{"formula": "bare tungsten(110)", "case": "(cyclopentadienyl)tris(dimethylamido)hafnium adsorbed on a full inhibitor layer of aniline (bound by aniline → C6H6N* + ½ H2; 2.7 per nm²), 1.48 nm² supercell", "xc": "optB88-vdW//r2SCAN+rVV10", "remark": "not checked against measurements", "E_ads of the molecule (negative = bound) [eV]": -1.12}
{"formula": "clean TiN(100)", "case": "Mo(CO)6 adsorbed on a full inhibitor layer of pyrrole (bound by pyrrole → C4H4N* + ½ H2; 3.9 per nm²), 1.78 nm² supercell", "xc": "r2SCAN+rVV10", "remark": "not checked against measurements; the inhibitors move aside, over an unknown barrier", "E_ads of the molecule (negative = bound) [eV]": -0.67}
{"formula": "bare Ru(0001)", "case": "dimethylbis(methylcyclopentadienyl)hafnium adsorbed on a full inhibitor layer of butanethiol (bound by BuSH → C4H9S* + ½ H2; 5.7 per nm²), less one molecule per cell,, 1.57 nm² cell", "xc": "optB88-vdW//r2SCAN+rVV10", "remark": "not checked against measurements", "E_ads of the molecule (negative = bound) [eV]": -0.95}
{"formula": "amorphous HfO2 with 6.7 OH per nm²", "case": "(cyclopentadienyl)tris(dimethylamido)hafnium adsorbed on a full inhibitor layer of 1-hexyne (bound by BuCCH + OH* → C6H9* + H2O; 5.0 per nm²), less one molecule per cell,, 1.19 nm² cell", "xc": "r2SCAN+rVV10", "remark": "not checked against measurements; one patch of a glass that a learned potential made", "E_ads of the molecule (negative = bound) [eV]": -0.87}